Simulation summary

We ran transition-state theory on HSE06-D3(BJ)//r²SCAN+rVV10 with a ωB97M-V cluster correction on the etch step (*Si)SiH2F + HF(g) + H2O(g) → *SiH + H2O(g) + SiH2F2(g) (HF breaking the last Si-Si back bond, with H2O as the proton's relay) on H/Si(111) at a coverage of one H on every top-layer Si atom (1.15 nm² surface cell) (remark: r2SCAN+rVV10 missed its lab check on barriers) and found that its log10 of the rate constant of crossing the barrier in s⁻¹ (from the adsorbed state, 25 °C) is -7.6, its log10 of the rate constant of crossing the barrier in s⁻¹ (from the adsorbed state, 250 °C) is -0.2 and its log10 of the rate constant of crossing the barrier in s⁻¹ (from the adsorbed state, 600 °C) is 3.6.